DFT results

| crystal | case | functional | E[S = 1] − E[S = 0] [kJ/mol] |
|---|---|---|---|
| gaseous Os(C8H10O)(acac)2 (C8H10O has SMILES C1=CC2CC=CC(C1)O2) | from the crystal with space group P-1, 2 formula units per primitive cell, hypothetical packing copied from the Ru analogue | r2SCAN on an unrelaxed geometry taken from a crystal | 229 |